Calculated properties

* beryllium cadmium mercury sulfide BeCdHgS3 (P3m1), (11-20) slab, 7.8 Å thick: vdW-DF3-opt1 ionization energy 6.04 eV
* potassium sodium copper telluride KNaCu2Te2 (P-3m1), (11-20) slab, 6.6 Å thick: hybrid DFT (HSE06) ionization energy 4.99 eV